Computed values

Task: estimate the r²SCAN result for La17ScZn18Si18 [P-62m].
Answer: D_calc 5.63 g cm⁻³, decomposition energy (negative if stable) 18 meV per atom, cohesive energy per atom 4.06 eV/atom and N(E_F) 0.55 per eV per atom

In the lab, SrFeO3 (Pm-3m) shows a density of 5.488 g/cm³ (perovskite, from unit-cell volume).
Q: What does r2SCAN+U give for cubic perovskite SrFeO3 [#221]?
A: The D_calc is 5.57 g cm⁻³, the decomposition energy (negative if stable) is -10 meV per atom and the N(E_F) is 0.11 per eV per atom.

Q: What does r²SCAN give for TiMoAl2 [#123]?
A: The D_calc is 5.34 g cm⁻³, the cohesive energy per atom is 4.72 eV/atom and the N(E_F) is 0.556 per eV per atom.

Task: estimate the r2SCAN+rVV10 result for CdSnO2(OH)2 [#12].
Answer: average volume per atom 11.1 Å³/atom